First-principles data

- wurtzite AlN (space group P63mc), Be on Al's site next to Si on Al's site, charge 0, atom: Si with 4 N at 1.74 to 1.80 Å, part of the defect: PBEsol ΔSCF on r2SCAN geometries (remark: such values missed their lab check; the frozen core may make Si's shifts 10 to 20% too large) core-level Si 2p binding-energy shift (relative to Si on Al's site at charge +1) -0.65 eV
- amorphous SiCN:H with a hydrogen content of 21 at.% (simulation cell Si46N32C26H28), reaction Si-H + H2 → Si-H + H2 of one molecule with one Si-H bond, for one typical Si–H bond of length 1.46 Å, with Si bound to 1 H and 3 N and the departing H bound to 1 Si: PBE0-D3(BJ) on r2SCAN+rVV10 geometries (remark: not checked against measurements; the glass is a bond-switching model; this glass's gap and easiest reactions may be those of defects) energy of the molecule beside the bond before it reacts (relative to the free gas and the empty glass) 0.03 eV
- upward diffusion of subsurface boron at the Al/Co-terminated (110) facet of CoAl, 1.5 B atoms/nm², from the most stable subsurface site within 2.15 Å of the surface to the most stable surface site: rev-vdW-DF2 + harmonic transition-state theory (remark: not checked against measurements; run without spin, though it may be magnetic; a host atom moved far off its site) log10 of the rate constant in s⁻¹ (200 °C) 1.4, log10 of the rate constant in s⁻¹ (300 °C) 3.3, log10 of the rate constant in s⁻¹ (400 °C) 4.7
- W (tungsten) (space group Im-3m), ordered alloy with calcium at a site fraction x = 1/16 on the tungsten sublattice, neutral W15Ca supercell, space group Pm-3m: DFT-r2SCAN (remark: good to about 1 Å³) volume change per Ca atom (from the pure host) 4.6 Å³
- gas-phase reaction between TaI5 and SiHCl yielding the insertion product Ta(SiHClI)I4: ωB97X-D3(BJ) (remark: the bond is only partly broken in the product) Ta-I distance (broken bond, in the product) 3.00 Å, Ta-I Mayer bond order (broken bond, in the product) 0.50, Ta-Si distance (new bond in the product) 2.56 Å, Ta-Si Mayer bond order (new bond in the product) 0.88, Si-I distance (new bond in the product) 2.48 Å, Si-I Mayer bond order (new bond in the product) 0.92
- one excess H₂O, molecular or hydrolysed into two hydroxyls, in a-InGaO (In:Ga = 2:1), EF = Ec, gaseous water as reference: DFT-r2SCAN (remark: a learned potential made the glass; not checked against measurements, and a related check on crystals missed; without dispersion) standard deviation over sites beside voids of the formation energy (charge 0, as two hydroxyls) 0.37 eV, standard deviation over sites beside voids of the formation energy (charge 0, as a whole molecule) 0.53 eV
- rutile (titanium dioxide), Mn dopant on a Ti site, charge -1, spin 2, about D2h symmetry, nucleus: Mn with 6 O at 1.94 to 2.09 Å, part of the defect and with the most spin: DFT-HSE06 (remark: not checked against measurements) quadrupole coupling eQVzz/h of ⁵⁵Mn -55.8 MHz, field-gradient asymmetry η 0.48
- initially bare Nb(110), after adsorbing 13.0 H per nm², reaction H(g) → H(surface), 0.92 nm² cell: RPBE//r2SCAN+rVV10 (remark: r2SCAN+rVV10 missed its lab check) mean reaction energy (from zero up to this coverage) -3.08 eV
- Zn4SeS3 (space group P-43m), interstitial P, an ordered alloy: G0W0 from r2SCAN + r2SCAN relaxation energies (remark: a lower state may be missing; the host's gap may be too narrow; not converged with the cell's size; not checked against measurements) transition level above valence band (+1/0) 1.35 eV, transition level above valence band (0/-1) 2.37 eV
- Ti5Si3 (pentatitanium trisilicide) (space group P6_3/mcm), Mn5Si3-type crystal, [2-1-10] shear loading on (01-10), cell otherwise free to relax: DFT-r2SCAN (remark: run without spin, though a magnetic state lies lower at the highest stress) strain energy (at 1.4% shear strain) 0.9 meV/atom, strain energy (at 3.5% shear strain) 5.4 meV/atom, strain energy (at 7% shear strain) 21.7 meV/atom, strain energy (at 10.5% shear strain) 49.2 meV/atom, strain energy (at 14% shear strain) 87.6 meV/atom, strain energy (at 17.5% shear strain) 136.6 meV/atom
- the reaction Mo((CH3)3CN)2(N(CH3)2)2* → Mo((CH3)3CN)(N(CH3)2)2* + (CH3)3CN* on Si-terminated tetragonal MoSi2(112) precovered with 4.8 H per nm², 1.65 nm² cell: rev-vdW-DF2 (remark: this method missed its lab check on clean surfaces' barriers) activation barrier from the adsorbed reactant 1.62 eV, energy of the transition state relative to the gas-phase reactant -1.23 eV
- interstitial Si near the interface of HfO2/SiO2 on Si(001), 2.5 Å into the amorphous HfO2 from interface 2, the first interface of SiO2 with HfO2, bonded to 1 Hf + 3 O at charge +2, bonded to 1 Hf + 3 O at charge 0: TASK (remark: one site in one model; shallow levels aren't counted; includes a wider rearrangement of the stack) stable charge with the Fermi level at the VBM of Si 2 e, stable charge with the Fermi level at the CBM of Si 0.00 e
- Ru2Al3 (space group I4/mmm), Sn dopant on a Ru site: RPBE on r2SCAN geometries (remark: not checked against measurements) solution energy (against bulk Sn and bulk Ru) 2.71 eV
- α-cristobalite SiO2(101) with a single-silanol density of 4.9 nm⁻², band of the antisymmetric Mo-Cl stretch of Cl bonded to Mo (one mode per cell) at the reacting site before the step O-MoCl4* + N2H4 → O-MoCl3(NHNH2)* + HCl (earlier: MoCl5 binds at O-H and loses Cl as HCl), A_cell = 1.6 nm²: DFT-PBEsol (remark: not checked against measurements) infrared intensity (per cell, field normal to the surface) 0.3 km/mol
- monoclinic ZrO2 (space group P21/c), Mg on Zr's site next to N on O's site, charge +2, at a 3-fold site of O, C1 symmetry: PBEsol at r2SCAN's lattice bond length N-O (the shortest at the defect) 1.316 Å
- CH2 on rhodium(111) with a Me-amd precoverage of 2.5 per nm², 1.57 nm² cell, Me-amd: N,N'-dimethylacetamidinate: RPBE//rev-vdW-DF2 (remark: the same calculation in rev-vdW-DF2 missed its lab check on clean surfaces; the clean surface's cell may differ in width) change in adsorption energy from the clean surface (positive if weaker) 0.28 eV
- bare Si(100)-p(2×2) with asymmetric dimers, reaction AlMe2* → AlMe* + Me* (further dissociation; following AlMe3 → AlMe2* + Me*; the grafted Al is bonded to two Si of the surface), lateral cell size 1.18 nm²: transition-state theory on rev-vdW-DF2//r2SCAN+rVV10 (remark: not checked against measurements) log10 of the rate constant of crossing the barrier in s⁻¹ (100 °C) 5.9, log10 of the rate constant of crossing the barrier in s⁻¹ (200 °C) 7.4, log10 of the rate constant of crossing the barrier in s⁻¹ (300 °C) 8.4, log10 of the rate constant of crossing the barrier in s⁻¹ (400 °C) 9.0
- reaction Cu(vtms)* → Cu* + vtms* on Al/Cu-terminated η2-CuAl(001) (axes b < c < a), vtms: vinyltrimethylsilane, SiC5H12: optB88-vdW//rev-vdW-DF2 (remark: this method puts whole depositions too far uphill) reaction energy (each species adsorbed separately) -0.27 eV
- amorphous gallium-zinc oxide (5:1 Ga:Zn), Ga atom (bonded to 4 O at 1.78 to 1.91 Å), melt-quench model no. 4, without defects: r2SCAN with semicore states (remark: such values missed their lab check; a learned potential made the glass) quadrupole coupling C_Q of ⁷¹Ga -24.4 MHz
- bare InP(110), C atom (in C6H18N3Sn; bonded to 3 H and N; C-N 1.45 Å; one of 4 alike) of reacted Sn(NMe2)4 (split into C6H18N3Sn (on In) and C2H6N (on P)), coverage 0.68 per nm²: PBEsol ΔSCF on r2SCAN+rVV10 geometries (remark: its lab check passed, but had no case like this; other products may be lower) core-level C 1s binding energy (from the vacuum level of the adsorbate-free surface, calibrated to one measured line) 290.27 eV
- atomic N adsorbed on GaN(10-10), with one F on each top Ga and one H on each top N, coverage 1.01 per nm², reacted: NH (with H from the surface, on Ga and N): HSE06-D3//r2SCAN+rVV10 (remark: not checked against measurements; other products may be lower) reactive adsorption energy from the gas (negative if exothermic) -1.94 eV
- third transition state in the aqueous oxidation of the Si-P bond of SiH2(OH)-PH2 (a cluster model of phosphorus-doped silicon) by H2SO5, 3 further explicit waters, etchant at 1 mol/L, its parts already together, multistep oxidation; at this point: Si-O forms and H transfer: B3LYP-D4/C-PCM Si-P distance (bond to the leaving group) 2.300 Å, magnitude of the imaginary frequency 648 cm-1, Si-O distance (forming bond) 1.996 Å, angle between the forming bond and the bond to the leaving group 86 degrees
- Ru(C6H6)(chd) adsorbed on Ru(10-15) precovered with 5.9 CO per nm², 1.69 nm² cell, chd: 1,3-cyclohexadiene: RPBE//rev-vdW-DF2 (remark: the same calculation in rev-vdW-DF2 missed its lab check on clean surfaces; an adsorbate's ring lies on the surface, and has nearly left its metal; an adsorbed state may be short-lived) change in adsorption energy from the clean surface (positive if weaker) 0.96 eV
- substitutional hydrogen on an oxygen site, H_O, in amorphous indium hafnium zinc oxide (In:Hf:Zn = 3:1:2), In–H–Hf bridge in charge state 0, In–H 1.92 Å, H–Hf 2.21 Å, min. H···O separation 2.59 Å: DFT-r2SCAN (remark: a learned potential made the glass) Bader charge of H -0.54 e